Crystal, Symmetry, System, Theory, Remark, Result
InTi3N2, No. 194, "neutral indium-on-titanium antisite defect (6-fold site), 48-atom supercell, elemental reference states", HSE06 hybrid DFT, doubtful: it includes the strain energy of another functional's geometry, formation energy 6.85 eV
CoCa5O6, No. 12, "oxygen-site fluorine (site 2 of 2), substituted fraction x = 1/18", DFT (PBEsol), -, net spin moment of the cell 8 μB; largest spin moment on one atom 2.391 μB